Crystal  Space group  Case  Functional  Result  expt.
PbVO2(SeO3)F  Pbca  -  r²SCAN  enthalpy of formation -1.85 eV/atom  -
bcc Ba  -  -  r²SCAN  atomization energy per atom 2.04 eV/atom  cohesive energy 1.81 eV per atom (0 K)
AgIO3  Pca2_1  geometry from r2SCAN plus rVV10 nonlocal correlation  mBJ  theoretical energy band gap 3.44 eV  band gap 3.4 eV (approximate value)
InNbO4  P2/c  -  PBE  enthalpy of formation -2.22 eV/atom  -
LuAg2  I4/mmm  -  r²SCAN+rVV10  atomization energy per atom 3.96 eV/atom  -
Hf2Au  I4/mmm  -  optB88-vdW  enthalpy of formation -0.46 eV/atom  -
Ag2MoI4O14  C2/c  -  r²SCAN  theoretical energy band gap 2.12 eV  -
D022 TaPd3  I4/mmm  -  rev-vdW-DF2  net magnetic moment μ 0.00 μB per atom  -